First-principles data

H elimination from adsorbed Ni(CH2CHCH2)2 to adsorbed Ni(CH2CHCH2)(CH2CCH2) on Si-terminated NiSi2(111) already carrying 7.8 H/nm² (simulation cell of 1.15 nm² in the surface plane) was studied in harmonic transition-state theory on rev-vdW-DF2 (remark: this method missed its lab check on clean surfaces' barriers; the layer rearranges into a higher form than its reference, and a lower one may exist; the barrier may be too low, as DFT didn't follow the whole path; may be too fast, as any rise to the separated fragments isn't counted), where its log10(kf/s⁻¹) at 200 °C equals -0.3, its log10(kf/s⁻¹) at 300 °C equals 2.1, its log10(kf/s⁻¹) at 400 °C equals 3.9 and its log10(reaction probability per collision from the gas) at 300 °C, site blocking by the layer ignored equals -3.0. The Si–Mg complex (Si_C–Mg_Si) in 4H-SiC (4H, q = +3, Cs symmetry) was studied in RPBE at r²SCAN's lattice, where its average distance between the defect Si atom and 3 neighboring C atoms equals 1.847 Å. A Ga atom (bonded to 5 O at 1.83 to 2.33 Å) in non-crystalline Ga-Zn oxide of metal composition Ga:Zn = 1:1 (pristine structure from quench run 8) was studied in HSE06 on r²SCAN geometries (remark: such values missed their lab check; a learned potential made the glass), where its C_Q (e²qQ/h) of ⁷¹Ga equals 21.3 MHz. IrF6 adsorbed on Si-terminated IrSi(011) (b < a < c) precovered with 5.1 F nm⁻² (simulation cell of 1.57 nm² in the surface plane) was studied in rev-vdW-DF2 (remark: this method missed its lab check on clean surfaces; an adsorbed state may be short-lived; it may split as it lands), where its change in adsorbate binding energy from the clean surface (positive = weakened, negative = strengthened) equals 3.06 eV. The band of the O-H stretch of hydrogen-bonded OH bonded to two Zr (the lower in wavenumber of 2 such; one mode per cell) at the reacting site after the step O-H* + MoO2Cl2 → O-MoO2Cl* + HCl on hydroxylated (001) surface of monoclinic ZrO2 with 7.5 bridging OH groups per nm² (lateral cell size 1.1 nm²) was studied in r²SCAN+rVV10 (remark: not checked against measurements; the product may have lower forms), where its IIR per cell (E ⊥ surface) equals 2.1 km/mol. The reaction Si-CH3 + CH3OH → Si-OCH3 + CH4 of one molecule with one Si-CH3 bond in non-crystalline SiC hydrogenated to 42 at.% H (cell formula Si40C44H60) (one site picked for a low TS, d(Si–C) = 1.85 Å, CN(attacked Si) = 4 C, CN(leaving C) = 3 H + 1 Si, angles to the bond at C = 105°, 111°, 116°) was studied in rev-vdW-DF2 on r²SCAN+rVV10 geometries (remark: not checked against measurements; the glass is a bond-switching model), where its pre-reaction complex (PRC) formation energy from the free gas molecule and the empty glass host equals 0.22 eV. AlH(CH3)2 on Al/Rh-terminated RhAl(110) in the presence of preadsorbed CH2CHCH2 (3.0 × 10¹⁴ cm⁻²) (simulation cell of 1.01 nm² in the surface plane) was studied in optB88-vdW//rev-vdW-DF2 (remark: the same calculation in rev-vdW-DF2 missed its lab check on clean surfaces; a bond is so stretched that an adsorbate may be little more than its pieces), where its change in adsorbate binding energy from the clean surface (positive = weakened, negative = strengthened) equals 0.02 eV. Within r²SCAN+rVV10//rev-vdW-DF2, the reaction RuCp2(g) + CH3CH2OH(g) → Ru(s) + 2 CpH(g) + CH3CHO(g) (remark: this method missed its lab check, putting depositions too far uphill) is found to have a ΔG at 200 °C with each gas at 1 bar of 0.12 eV and a ΔG at 300 °C with each gas at 1 bar of -0.08 eV.